DFT results

* Tl9GdTe6 (I4/m): r²SCAN+rVV10 linear strain along a (%) per 1% increase in volume 0.29, relative change in cell parameter c (%) for a relative volume change of 1% 0.41
* GeO (Imm2, No. 44): r²SCAN+rVV10 and r²SCAN Fröhlich α (electrons) 1.60, electron polaron binding energy E_p 105 meV, electron-polaron mass m_pol 1.1 mₑ, Fröhlich polaron coupling constant for holes 2.06, hole polaron binding energy 136 meV, polaronic hole mass 2.1 mₑ